Calculated properties

a (010)-oriented AlBN$_2$ surface (Cm, no. 8) (4.0 Å film) was studied in HSE06@PBE, where its calculated band gap equals 2.5 eV.